gaseous MoCl(CO), name: carbonylchloromolybdenum / ωB97X-D3(BJ) / Mo-Cl distance 2.316 Å / Mo-C distance 2.103 Å / C-Mo-Cl angle 180 degrees
Pd2Si [P-62m], F migration by the interstitial mechanism, in the fastest direction, along [001], under 1 bar of F2, as if the solution stayed dilute and no compound formed / r2SCAN+rVV10 + harmonic transition-state theory on rescaled r2SCAN geometries and vibrations (remark: not checked against measurements; beyond the dilute limit, so only a formal value) / log10 of the permeability in atoms/(m s) (100 °C) 16.5 / log10 of the permeability in atoms/(m s) (400 °C) 17.3 / log10 of the permeability in atoms/(m s) (800 °C) 17.7
clean (110) facet of Mo, reaction [C5H14NSi]* + Hf(NMe2)4 → NMe2* + [C5H14NSi]Hf(NMe2)3* (Hf(NMe2)4 = tetrakis(dimethylamido)hafnium) at a full inhibitor layer of (dimethylamino)trimethylsilane (bound by SiMe3(NMe2) → SiC5H14N* + ½ H2; 2.0 per nm²), 1.54 nm² cell, gas at 10 Pa / transition-state theory on rev-vdW-DF2//r2SCAN+rVV10 (remark: not checked against measurements; with estimated vibrations) / log10 of the net rate per site in s⁻¹, ignoring competing reactions (150 °C) -29.5 / log10 of the net rate per site in s⁻¹, ignoring competing reactions (250 °C) -25.1 / log10 of the net rate per site in s⁻¹, ignoring competing reactions (350 °C) -22.0
gaseous Nb(vinyl)F4⁺, doublet, cation of: tetrafluoro(vinyl)niobium / ωB97X-D3(BJ) / Nb-C distance (center to ligand) 2.436 Å / Nb-F distance (center to ligand) 1.810 Å / smallest C-Nb-F angle 81 degrees / largest C-Nb-F angle 175 degrees / smallest F-Nb-F angle 96 degrees / largest F-Nb-F angle 120 degrees
the gas-phase silylation SiBr4 + SiH4 → SiH3SiBr3 + HBr / transition-state theory with Eckart tunneling on CCSD(T)//ωB97X-D3(BJ) (remark: not checked against measurements; its basis overbinds saddles with such heavy atoms, so the barrier is probably too low) / log10 of the rate constant in cm³ molecule⁻¹ s⁻¹ (100 °C, high-pressure limit) -48.6 / log10 of the rate constant in cm³ molecule⁻¹ s⁻¹ (200 °C, high-pressure limit) -41.0 / log10 of the rate constant in cm³ molecule⁻¹ s⁻¹ (300 °C, high-pressure limit) -35.9 / log10 of the rate constant in cm³ molecule⁻¹ s⁻¹ (400 °C, high-pressure limit) -32.3
rutile TiO2 with 2 Y for Ti and 1 O vacancy in 8 formula units, lowest arrangement found, (001) film at +2% biaxial strain, space group Imm2, the ideal rutile cell's axes a ≤ b / PBEsol on r2SCAN+rVV10 geometries (remark: this method missed its lab check) / optical permittivity along a 5.29 / optical permittivity along b 5.29 / optical permittivity along c 5.89
AsGa [F-43m, #216], As recoil, bonded to 4 Ga, 144-atom cell at 0 K, kicked along [0.17 -1 0.01], 48° from pointing at a bonded neighbour, on a line that passes 1.6 Å from the Ga atom 4.4 Å ahead / r2SCAN molecular dynamics / greatest kinetic energy of any other atom (after a recoil of 6.91 eV) 1.3 eV / greatest kinetic energy of any other atom (after a recoil of 9.95 eV) 1.5 eV / greatest kinetic energy of any other atom (after a recoil of 11.9 eV) 1.7 eV / greatest kinetic energy of any other atom (after a recoil of 14.3 eV) 1.9 eV / greatest kinetic energy of any other atom (after a recoil of 15.7 eV) 1.4 eV / greatest kinetic energy of any other atom (after a recoil of 17.2 eV) 1.5 eV
Xe + Ir system (two neutral atoms in free space), lowest electronic state found / scalar-relativistic r2SCAN / highest occupied orbital energy (1.5 Å apart) -4.90 eV / highest occupied orbital energy (1.6 Å apart) -4.85 eV / highest occupied orbital energy (1.8 Å apart) -4.82 eV / highest occupied orbital energy (2 Å apart) -5.01 eV / highest occupied orbital energy (2.2 Å apart) -4.83 eV / highest occupied orbital energy (2.4 Å apart) -4.53 eV
GaN(0001), with H on three in four of the top Ga atoms, surface Ga atom (bonded to H and 3 N; level with the surface's top heavy atom; one of 9 alike) / r2SCAN ΔSCF on r2SCAN+rVV10 geometries (remark: its lab check passed, but had no case like this; the slab has an unscreened polarization field) / final-state (screening) part of the Ga 2p3/2 shift (relative to the substrate's own line) 0.12 eV
an isolated pair of neutral Fe and In atoms, lowest electronic state found, spin-unrestricted / scalar-relativistic LDA (remark: unlike r2SCAN's) / net number of unpaired spins (1.1 Å apart) 1
Rh(CO) adsorbed on the Al/Rh termination of RhAl(110) / rev-vdW-DF2 / net Bader charge on the adsorbate -0.91 e / work function change on adsorption (one adsorbate per 1.01 nm²) 0.11 eV / highest harmonic wavenumber of the adsorbate 1957 cm-1
InGaZnO4 in the amorphous phase, Ga atom (bonded to 4 O; 3.57 Å from the defect) at an O vacancy holding one H (charge -1; as H on metal; the missing O was bonded to 2 In and 1 Zn; nearest metals In at 1.9 Å, Zn at 2.2 Å, In at 2.2 Å, Ga at 3.3 Å and Ga at 3.6 Å) / LAK on r2SCAN geometries (remark: such values missed their lab check; a learned potential made the glass; it may ionize in a larger cell; metals trap two of the electrons, and in HSE06 such forms are almost never as stable as charge +1; includes a lasting rearrangement of the glass) / quadrupole coupling C_Q of ⁷¹Ga 19.3 MHz